First-principles data

Compound, System, Method, Shortest Cu–Cu bond length [angstrom], Maximum Cu–Cu bond length [angstrom], Cu–Ti bond length to the adsorbate [angstrom]
pristine Cu(111), "surface Cu atom (bonded to 9 Cu, and to Ti of the adsorbate; 0.2 Å below the adsorbate-free surface's top heavy atom) beside intact adsorbed TiBr4, areal coverage of 1.14 per square nanometer", r²SCAN+rVV10, 2.37, 2.55, 2.32